HSE12 run on CrMo₃Nb₄ (#123), (110) face, 9.0 Å film (remark: doubtful) finished: density of states within about 0.2 eV of the Fermi level = 0.598 states/eV per atom
mBEEF run on In2Ga2SSe3 (P1), neutral Ga vacancy (site 3 of 4), 32-atom cell, from the pure elements (remark: doubtful: it includes the strain energy of another functional's geometry) finished: formation energy = 2.22 eV
MACE-MPA-0 (machine-learned potential) run on As₄BGaIn₂ (#6), tellurium substitutional on arsenic (site 7 of 8), 1 in 16 finished: substitution energy = 0.04 eV
vdW-DF3-opt1 run on scheelite-type hafnium germanate, (101) face, 8.8 Å film finished: electron affinity = 3.13 eV